Simulation summary

We ran DFT-r2SCAN on Re in fcc Cu at the Σ = 11 symmetric tilt boundary, GB plane (113), rotation axis [1$\bar{1}$0] (most open Cu substitutional site, solute coverage 1/0.85 nm⁻²) (remark: this method missed its lab check) and found that its segregation energy relative to a substitutional site in bulk Cu (negative = favorable segregation) is -0.09 eV.